DFT results

Crystal & Space group & Method & Density of states within about 0.4 eV of the Fermi level [states/eV per atom] & Highest zone-centre vibration of the computed cell [cm⁻¹] \\
\hline
Nb6AlSn & Pm-3 & PBEsol & 1.171 & 282.3 \\